Computed values

| Formula | Symmetry | Case | Functional | Result |
|---|---|---|---|---|
| HfTiN2 | P63/mmc | neutral Hf vacancy, 32-atom cell | PBEsol+DMFT | largest persistent d-electron local moment in the paramagnet 0.121 μ_B; maximum short-time (τ = 0) d-shell moment 1.438 μ_B |
| rhombohedral LaHfP₂ | #166 | neutral Hf-site vacancy (V_Hf), 28-atom cell, chemical potentials of the pure elements | DFT-PBEsol | E_form 4.93 eV |
| (010)-oriented orthorhombic MgHg₂SSe₂ surface | #36 | 7.3 Å slab | DFT-HSE06 | computed minimum direct band gap 2.041 eV |
| cubic Ti₃Sn | #221 | Bi dopant on a Ti site (Bi_Ti), 1/24 substitution | DFT-PBEsol | substitution energy 0.72 eV |